DFT results

wurtzite aluminium nitride, point defect Ir_Al, charge 0, spin 1, about C3v symmetry, nucleus: N with 3 Al at 1.90 Å and 1 Ir at 2.06 Å, 2.06 Å from the atom with the most spin
functional: DD-PBE0 on HSE06 geometries
isotropic hyperfine parameter A_iso of ¹⁴N: -0.61 MHz
¹⁴N anisotropic hyperfine constant b (A∥ = a + 2b): -0.81 MHz
e²Qq/h (¹⁴N): 3.18 MHz
integrated spin magnetization in the atom's Voronoi volume: 0.030 electrons